{"formula": "FE-phase HfO2 (Pca21) with [Y] = 12.5% of cation sites, compensating [V_O] = 3.12% of O sites and the dopants filling consecutive cation c-planes one by one", "case": "unstressed Hf28Y4O62 supercell, single-domain, long axis labelled 1, positive 3 along the polarization relative to the fluorite parent phase", "xc": "r2SCAN+rVV10", "remark": "not checked against measurements; a more distorted form of the stress-free polar phase is lower", "stiffness matrix element C11 [GPa]": 375, "stiffness matrix element C22 [GPa]": 392, "stiffness matrix element C33 [GPa]": 389, "stiffness matrix element C23 [GPa]": 133, "stiffness matrix element C13 [GPa]": 115, "stiffness matrix element C12 [GPa]": 151}
{"formula": "polar Pca2₁ phase of Hf0.5Zr0.5O2 with 6.25 cat.% Gd and compensating vacancies on 1.56% of O sites", "case": "(001) film, +1% biaxial strain, Hf15Zr15Gd2O63 SQS cell, single domain, axis 1 = long axis, axis 3 ∥ P (fluorite reference)", "xc": "r2SCAN meta-GGA", "remark": "not checked against measurements", "stiffness matrix element C11 [GPa]": 293, "stiffness matrix element C22 [GPa]": 367, "stiffness matrix element C33 [GPa]": 361, "stiffness matrix element C23 [GPa]": 115, "stiffness matrix element C13 [GPa]": 87, "stiffness matrix element C12 [GPa]": 104}